Simulation summary

LaScPt2Ge2 [P-3m1], (10-10) surface, 15.1 Å film by DFT (r2SCAN) (remark: doubtful: it includes the strain energy of another functional's geometry) -> surface energy σ 1.72 J m⁻²
monoclinic Pd2Au3Sn2(010) surface [C2/m], thickness t = 8.7 Å by DFT (PBEsol) (remark: doubtful) -> density of states within about 0.2 eV of the Fermi energy 0.378 states/eV per atom